Calculated properties

LiBr in P63mc, on the lattice of LiCl by DFT (PBE) => lowest zone-centre optic mode frequency (negative when imaginary) 37.06 1/cm
monoclinic As1 Au2 Bi1 O8 in C2, no. 5, +3% strain applied along the [100] axis by DFT (PBE) => average electron effective mass 1.55 m0
monoclinic C1 Ge3 in Cm, no. 8 by PET-OMAD-S (machine-learned potential) => VRH shear modulus G 58.64 GPa, Hill Young's modulus EH 147.3 GPa
monoclinic Hf1 O4 Ti1 in Pc, no. 7 by mBJ (remark: doubtful) => harmonic average of the effective mass of holes over crystal directions 3.175 m0